| Formula | Space group | Theory | Result |
|---|---|---|---|
| Ag2Sb2S5 | No. 2 | r2SCAN meta-GGA | band centre from the valence band top (filled shells, S 3p) -3.44 eV |
| TlBr2Cl | Pnna | r2SCAN+rVV10 | band centre from the valence band top (filled shells, Cl 3p) -1.55 eV |
| In2ZnLiBr5 | No. 36 | r2SCAN+rVV10 | band centre from the valence band top (filled shells, Br 4p) -3.18 eV |
| PbK3S3 | No. 12 | r2SCAN+rVV10 | band centre from the valence band top (filled shells, S 3p) -1.50 eV |
| CsHg2S2Br | Pmmn | r2SCAN+rVV10 | band centre from the valence band top (filled shells, Br 4p) -0.89 eV |
| Ag3Dy2CsTe5 | No. 63 | r2SCAN+rVV10 | band centre from the valence band top (filled shells, Te 5s) -11.19 eV; electrons per atom (filled shells, Te 5p) 4.8; band centre from the valence band top (filled shells, Te 5p) -2.58 eV |
| Sn3TeSeS | P21/m | r2SCAN+rVV10 | band centre from the valence band top (filled shells, Te 5p) -2.38 eV; electrons per atom (filled shells, Se 4p) 4.5; band centre from the valence band top (filled shells, Se 4p) -3.07 eV; electrons per atom (filled shells, S 3p) 4.6; band centre from the valence band top (filled shells, S 3p) -3.70 eV |
| CuLuRaSe3 | No. 63 | r2SCAN+rVV10 | band centre from the valence band top (filled shells, Se 4p) -2.88 eV |
| ThSe2I2 | No. 2 | r2SCAN+rVV10 | band centre from the valence band top (filled shells, I 5p) -2.03 eV |
| UBa2Li2S5 | No. 12 | r2SCAN meta-GGA | band centre from the valence band top (filled shells, S 3p) -2.76 eV |
| K2Au2PaTe4 | C2/m | r2SCAN+rVV10 | band centre from the valence band top (filled shells, Pa 5f) -0.72 eV; electrons per atom (filled shells, Te 5s) 1.8; band centre from the valence band top (filled shells, Te 5s) -11.31 eV; electrons per atom (filled shells, Te 5p) 4.5; band centre from the valence band top (filled shells, Te 5p) -2.62 eV |
| SnInAuSe3 | No. 63 | r2SCAN+rVV10 | band centre from the valence band top (filled shells, Sn 5s) -6.43 eV; electrons per atom (filled shells, Sn 5p) 1.9; electrons per atom (filled shells, Se 4p) 4.5; band centre from the valence band top (filled shells, Se 4p) -3.28 eV |